Computed values

Calculations on the (01-12) face of Tl3Pt2 (R-3c, No. 167) with r2SCAN yield a surface energy of 0.52 J/m². With r2SCAN, we obtain for the (0001) face of Ir3La (R-3m, No. 166) (another cut) a surface energy of 1.73 J/m². With r2SCAN, we obtain for the (2 1 2) face of OsNb2B2 (P4/mnc, No. 128) a surface energy of 2.88 J/m². With r2SCAN, we obtain for the (1 0 0) face of SrBa2SeO6 (Fm-3m, No. 225) a surface energy of 0.88 J/m². With r2SCAN+rVV10, we obtain for the (110) surface of YbPd3B (Pm-3m) a surface energy of 1.56 J/m². Calculations on the (11-21) face of Zr2O (P-31m, No. 162) with r2SCAN yield a surface energy of 1.71 J/m². Calculations on the (1 0 1) face of SnKTe2 (I4/mcm, No. 140) with r2SCAN (remark: perhaps lowered by a distortion) yield a surface energy of 0.17 J/m². Calculations on the (4 0 -1) face of Zr3Hf2N4 (C2/m, No. 12) with r2SCAN yield a surface energy of 1.67 J/m². Calculations on the (2 1 0) face of InEuN (P4/nmm, No. 129) with r2SCAN yield a surface energy of 0.61 J/m². Calculations on the (1 0 0) face of FeSi-type SnRh with r2SCAN yield a surface energy of 1.10 J/m². With r2SCAN, we obtain for the (1 0 -1) face of MoTi5N6 (C2/m, No. 12) a surface energy of 1.38 J/m². Calculations on the (01-12) surface of PrMg2Ni8Pd (R-3m) with r2SCAN yield a surface energy of 1.80 J/m². Calculations on the (1 1 2) face of ZnTa4B (P4/mcc, No. 124) with r2SCAN yield a surface energy of 2.97 J/m². With r2SCAN+rVV10, we obtain for the (10-1) surface of Sn15SiH64 (P1) a surface energy of 0.10 J/m². Calculations on the (001) surface of MnFe14Al (Cmmm) with r2SCAN yield a surface energy of 2.22 J/m². With r2SCAN, we obtain for the (0 1 2) face of Hf4BN2 (Cmcm, No. 63) a surface energy of 2.12 J/m².